Calculated properties

Calculations on the (201) face of BaSiP₂ [C2/c] with r²SCAN (remark: perhaps lowered by a distortion) yield a surface energy of 0.67 J/m². With r²SCAN, we obtain for the (221) face of Zr₂N [P4₂/mnm] a surface energy of 2.23 J/m².